First-principles data

harmonic transition-state theory on RPBE//rev-vdW-DF2 run on scission of surface-bound Al(CH₃)₃ into surface-bound Al(CH₃)₂ and CH₃ on Mo(110) predosed with F to 10.7 atoms/nm², 1.12 nm² cell (remark: the layer rearranges into a higher form than its reference, and a lower one may exist; the layer has a lower arrangement that the search missed; the saddle has no imaginary mode on a rigid slab; may be too fast, as any rise to the separated fragments isn't counted) finished: log10 of the rate constant of the forward reaction in s⁻¹ at 200 °C = 10.0, log10 of the rate constant of the forward reaction in s⁻¹ at 300 °C = 10.5, log10 of the rate constant of the forward reaction in s⁻¹ at 400 °C = 10.8
TASK on r²SCAN+rVV10 geometries run on a shorted capacitor of tetragonal (P4mm) PbTiO3 (001) between SrO-ended SrMoO3(001) electrodes, 17 cation planes thick, ending in TiO2, cubic perovskite SrMoO3 strained to fit the film, abrupt single-domain model (remark: not checked against measurements; sensitive to the k-mesh; carriers spilled into the film in r2SCAN+rVV10, so barriers and fields reflect a pinned band edge, not the interface) finished: E⊥ in the film (normal to the film plane, negative if opposing P) = -4.0 MV/cm
r²SCAN run on monoclinic HfO2(010) between TiN(001) electrodes with 3.7 more O per nm², Ti atom (bonded to 5 N at 2.00 to 2.19 Å and 1 F at 2.21 Å; bonded to the added F; in the electrode's outer plane) at F on O's site (2.0 Å into the monoclinic HfO2(010) from the electrode's outer plane) in a stack (remark: one small model of the interface) finished: q_Bader(Ti) in the ground state = 1.93 e
r²SCAN run on Ru, vacancy–Zn complex (VRu–ZnRu), in the lowest form on its migration path (remark: a rival form or path lies close; the same calculation in PBEsol missed its lab check) finished: lowest eigenvalue of the elastic dipole tensor (positive for lattice expansion) = -9.0 eV, intermediate principal elastic dipole component (sign convention: positive = expansive) = -8.9 eV, largest eigenvalue of the defect force-dipole tensor (positive when the defect expands the lattice) = -5.1 eV
r²SCAN+rVV10 run on hydroxylated m-HfO₂(-111) with terminal and bridging OH coverages of 2.3 and 2.3 nm⁻², Si atom (bonded to 3 O and C, and to O of the surface) of intact adsorbed SiPh(OMe)3, coverage 0.76 per nm² finished: shortest Si–O bond length = 1.68 angstrom, maximum bond distance r_max(Si–O) = 1.74 angstrom, interatomic distance between bonded Si and C atoms = 1.86 angstrom, bond length between adsorbate Si and surface O = 1.92 angstrom, height relative to the topmost heavy atom of the surface before adsorption = 0.9 angstrom
PBEsol + transition-state theory with r²SCAN vibrations run on Ni₃Si in Pm-3m, No. 221, Ni_Si-V_Si pair (remark: the same calculation in r2SCAN missed its lab check on diffusion in compounds; uses lower magnetic states in which it wasn't relaxed) finished: log₁₀ of the defect's own diffusivity (cm²/s, not multiplied by defect concentration) at 300 °C = -17.7
ωB97M-V//ωB97X-D3(BJ) run on gas-phase silylation Ir(MeCp)(chd) + SiH4 → Ir(SiH3)(chd) + MeCpH, MeCpH: 1-methylcyclopentadiene, chd: 1,3-cyclohexadiene (remark: not checked against measurements) finished: heat of reaction ΔH at 298 K = 213.1 kJ mol⁻¹, reaction free energy ΔG at 100 °C and 1 bar = 191.6 kJ mol⁻¹, reaction free energy ΔG at 200 °C and 1 bar = 185.8 kJ mol⁻¹, reaction free energy ΔG at 300 °C and 1 bar = 180.0 kJ mol⁻¹, reaction free energy ΔG at 400 °C and 1 bar = 174.2 kJ mol⁻¹
scalar-relativistic PBE0 run on an isolated pair of neutral In and Sn atoms, lowest electronic state found, relative to the separate atoms (remark: not checked against measurements) finished: energy relative to the separated atoms at R = 0.8 Å = 689.5 eV, energy relative to the separated atoms at R = 0.9 Å = 438.9 eV, energy relative to the separated atoms at R = 1 Å = 283.1 eV, energy relative to the separated atoms at R = 1.1 Å = 182.1 eV, energy relative to the separated atoms at R = 1.2 Å = 116.9 eV, energy relative to the separated atoms at R = 1.3 Å = 75.17 eV
harmonic transition-state theory on RPBE//rev-vdW-DF2 run on CH₂OH* → CH₂* + OH* on Si-terminated NiSi₂(111) finished: log10 of the rate constant of the forward reaction in s⁻¹ at 200 °C = 3.0, log10 of the rate constant of the forward reaction in s⁻¹ at 300 °C = 4.7, log10 of the rate constant of the forward reaction in s⁻¹ at 400 °C = 5.8, lg(k_rev/s⁻¹) at 300 °C, site-normalised, unit coverages = -2.9
HSE run on HfO₂ in the tetragonal P42/nmc phase with 12.5% yttrium and 12.5% tantalum substitution on the cation sublattice, stress-free, one quasi-random Hf24Y4Ta4O64 cell (remark: not checked against measurements; the tetragonal cell is distorted, and is tetragonal only on average) finished: shortest pseudocubic lattice parameter = 5.093 angstrom, intermediate pseudo-cubic cell parameter = 5.106 angstrom, pseudocubic long-axis length = 5.181 angstrom
vdW-DF2 run on HfCp2Cl2 adsorbed on TiN(111), with a full layer of NH in the places of the next N, coverage 1.08 per nm², intact (remark: not checked against measurements; an idealized termination) finished: E_slab+ads − E_slab − E_ads,free = -0.71 eV
r²SCAN run on amorphous InGaZnO4 (cooled at 270 K/ps), H atom (of a hydroxyl; nearest O at 1.030 and 1.47 Å; its O has Zn at 1.98 Å (which has 4 O), Zn at 1.99 Å (5 O), In at 2.13 Å (5 O)) at interstitial H (charge +1; as a hydroxyl; nearest metals Zn at 2.4 Å, Zn at 2.5 Å, Zn at 2.6 Å, Ga at 2.6 Å and In at 2.6 Å) (remark: such values missed their lab check, which had only other elements; a learned potential made the glass) finished: NQCC C_Q for ²H = 0.130 MHz, ηQ = 0.09
r²SCAN+rVV10 run on α-Al₂O₃ (1-102) surface without adsorbates, etch step HF(g) → F (on 1 Al) + H (on 1 O) (HF splitting its H-F bond, starting over Al and O), 1.22 nm² cell (remark: charges from the smooth valence density) finished: overall Bader (AIM) charge on the atoms of gas-phase origin with the products adsorbed on the surface = -0.17 e
LAK on r²SCAN geometries run on a-In–Ga–Zn–O with cation ratio In:Ga:Zn = 3:2:1, O atom (bonded to 2 Ga and 1 Zn at 1.84 to 1.89 Å), defect-free, quenched sample 2 (remark: such values missed their lab check; a learned potential made the glass) finished: C_Q(¹⁷O) = 4.59 MHz
optB88-vdW//rev-vdW-DF2 run on reaction Sc(Me-amd)(Cp)* → Sc(Cp)* + Me-amd* on Al/Sc-terminated Al3Sc(111), Me-amd: N,N'-dimethylacetamidinate (remark: the same calculation in rev-vdW-DF2 missed its lab check; no saddle, and the path may rise further) finished: energy of the highest point on the proposed path relative to the adsorbed reactant = 0.64 eV
GGA-PBEsol run on NiWP in P-62m, No. 189, r2SCAN structure finished: ballistic conductance per unit area across the (0001) plane = 0.469 ×10¹⁵ S/m², ballistic conductance per unit area across the (10-10) plane = 0.478 ×10¹⁵ S/m², ballistic conductance per unit area across the (11-20) plane = 0.474 ×10¹⁵ S/m², ballistic conductance per unit area across the (10-11) plane = 0.483 ×10¹⁵ S/m²